DFT results

SnIn2CaO6 in R3, +0.75% biaxial strain in the (10-10) plane by HSE => calculated Eg^dir 3.347 eV